Simulation summary

crystal & space group & method & result \\
\hline
Y₃RhAg₂In₃ & #189 & DFT-r2SCAN & yttrium 4d density of states at the Fermi energy per eV per yttrium atom 0.85; rhodium 4d density of states at the Fermi energy per eV per rhodium atom 0.58; silver 4d density of states at the Fermi energy per eV per silver atom 0.048; indium 5s density of states at the Fermi energy per eV per indium atom 0.025; indium 5p density of states at the Fermi energy per eV per indium atom 0.58 \\
Sr2RhIr3Sn4 & P-4m2 & DFT-r2SCAN & strontium 4d density of states at the Fermi energy per eV per strontium atom 0.38; rhodium 4d density of states at the Fermi energy per eV per rhodium atom 0.37; iridium 5d density of states at the Fermi energy per eV per iridium atom 0.51; tin 5s density of states at the Fermi energy per eV per tin atom 0.047; tin 5p density of states at the Fermi energy per eV per tin atom 0.40 \\
Sr₂AuAl₄Si₃ & #115 & DFT-r2SCAN & strontium 4d density of states at the Fermi energy per eV per strontium atom 0.27; gold 5d density of states at the Fermi energy per eV per gold atom 0.057; aluminum 3p density of states at the Fermi energy per eV per aluminum atom 0.22; silicon 3p density of states at the Fermi energy per eV per silicon atom 0.12 \\
Ba2Sn6Bi & P-3m1 & DFT-r2SCAN & barium 5d density of states at the Fermi energy per eV per barium atom 0.38; tin 5s density of states at the Fermi energy per eV per tin atom 0.076; tin 5p density of states at the Fermi energy per eV per tin atom 0.40; bismuth 6s density of states at the Fermi energy per eV per bismuth atom 0.063; bismuth 6p density of states at the Fermi energy per eV per bismuth atom 0.45 \\
BaPt₂Zn₉ & #141 & DFT-r2SCAN & barium 5d density of states at the Fermi energy per eV per barium atom 1.03; platinum 5d density of states at the Fermi energy per eV per platinum atom 0.27; zinc 3d density of states at the Fermi energy per eV per zinc atom 0.009 \\
V23C6 & Fm-3m & DFT-r2SCAN & vanadium 3d density of states at the Fermi energy per eV per vanadium atom 0.90; carbon 2p density of states at the Fermi energy per eV per carbon atom 0.069 \\
LaRhGe₂Si & #107 & DFT-r2SCAN & lanthanum 5d density of states at the Fermi energy per eV per lanthanum atom 0.26; lanthanum 4f density of states at the Fermi energy per eV per lanthanum atom 0.10; rhodium 4d density of states at the Fermi energy per eV per rhodium atom 0.35; germanium 4s density of states at the Fermi energy per eV per germanium atom 0.054; germanium 4p density of states at the Fermi energy per eV per germanium atom 0.21; silicon 3p density of states at the Fermi energy per eV per silicon atom 0.30 \\
Au₂MnAl & #123 & DFT-r2SCAN & gold 5d density of states at the Fermi energy per eV per gold atom 0.071; manganese 3d density of states at the Fermi energy per eV per manganese atom 0.30; aluminum 3p density of states at the Fermi energy per eV per aluminum atom 0.29 \\
Sc₅Co₄In & #123 & DFT-r2SCAN & scandium 3d density of states at the Fermi energy per eV per scandium atom 0.30; cobalt 3d density of states at the Fermi energy per eV per cobalt atom 0.14; indium 5s density of states at the Fermi energy per eV per indium atom 0.016; indium 5p density of states at the Fermi energy per eV per indium atom 0.24 \\
Ti₄C₂BiSb & #187 & DFT-r2SCAN & titanium 3d density of states at the Fermi energy per eV per titanium atom 1.08; carbon 2p density of states at the Fermi energy per eV per carbon atom 0.061; bismuth 6s density of states at the Fermi energy per eV per bismuth atom 0.027; bismuth 6p density of states at the Fermi energy per eV per bismuth atom 0.37; antimony 5s density of states at the Fermi energy per eV per antimony atom 0.015; antimony 5p density of states at the Fermi energy per eV per antimony atom 0.56 \\
Sr₂RhAuC & #123 & DFT-r2SCAN & strontium 4d density of states at the Fermi energy per eV per strontium atom 0.31; rhodium 4d density of states at the Fermi energy per eV per rhodium atom 0.30; gold 5d density of states at the Fermi energy per eV per gold atom 0.023; carbon 2p density of states at the Fermi energy per eV per carbon atom 0.29 \\
Ca₃YZn₄ & #123 & DFT-r2SCAN & calcium 3d density of states at the Fermi energy per eV per calcium atom 0.59; yttrium 4d density of states at the Fermi energy per eV per yttrium atom 1.05; zinc 3d density of states at the Fermi energy per eV per zinc atom 0.007 \\
Sr₂RuTaO₆ & #12 & DFT-r2SCAN & strontium 4d density of states at the Fermi energy per eV per strontium atom 0.022; ruthenium 4d density of states at the Fermi energy per eV per ruthenium atom 1.90; tantalum 5d density of states at the Fermi energy per eV per tantalum atom 0.053; oxygen 2p density of states at the Fermi energy per eV per oxygen atom 0.11 \\
Sr₃TaO₆ & #12 & DFT-r2SCAN & strontium 4d density of states at the Fermi energy per eV per strontium atom 0.043; tantalum 5d density of states at the Fermi energy per eV per tantalum atom 0.007; oxygen 2p density of states at the Fermi energy per eV per oxygen atom 0.64 \\
SrLaNi₂P₂ & #164 & DFT-r2SCAN & strontium 4d density of states at the Fermi energy per eV per strontium atom 0.16; lanthanum 5d density of states at the Fermi energy per eV per lanthanum atom 0.32; lanthanum 4f density of states at the Fermi energy per eV per lanthanum atom 0.045; nickel 3d density of states at the Fermi energy per eV per nickel atom 0.41; phosphorus 3p density of states at the Fermi energy per eV per phosphorus atom 0.23 \\
Na₂Cu₂Te₃ & #12 & r2SCAN+rVV10 & copper 3d density of states at the Fermi energy per eV per copper atom 0.29; tellurium 5s density of states at the Fermi energy per eV per tellurium atom 0.008; tellurium 5p density of states at the Fermi energy per eV per tellurium atom 0.62 \\